Simulation summary

With r2SCAN, we obtain for Y2CuGe in Amm2, #38 a plasma frequency of 2.45 eV, a rms Fermi velocity of 3.33 ×10⁵ m/s, a resistivity times mean free path of 28.6 ×10⁻¹⁶ Ω m², a lowest plasma frequency of 1.72 eV, a highest plasma frequency of 3.43 eV and a resistivity times mean free path along best axis of 15.5 ×10⁻¹⁶ Ω m².
Calculations on Sc4InGaO in Cmcm, #63 with r2SCAN yield a plasma frequency of 1.34 eV, a rms Fermi velocity of 2.74 ×10⁵ m/s, a resistivity times mean free path of 80.8 ×10⁻¹⁶ Ω m², a lowest plasma frequency of 1.29 eV, a highest plasma frequency of 1.40 eV and a resistivity times mean free path along best axis of 78.8 ×10⁻¹⁶ Ω m².
With r2SCAN, we obtain for CrFeZn2 in P4mm, #99 a plasma frequency of 3.85 eV, a rms Fermi velocity of 4.49 ×10⁵ m/s, a resistivity times mean free path of 16.9 ×10⁻¹⁶ Ω m², a lowest plasma frequency of 2.92 eV, a highest plasma frequency of 4.24 eV and a resistivity times mean free path along best axis of 14.3 ×10⁻¹⁶ Ω m².
Calculations on CaMg4 in I4/m, #87 with r2SCAN yield a plasma frequency of 5.41 eV, a rms Fermi velocity of 8.06 ×10⁵ m/s, a resistivity times mean free path of 14.3 ×10⁻¹⁶ Ω m², a lowest plasma frequency of 4.96 eV, a highest plasma frequency of 5.62 eV and a resistivity times mean free path along best axis of 13.5 ×10⁻¹⁶ Ω m².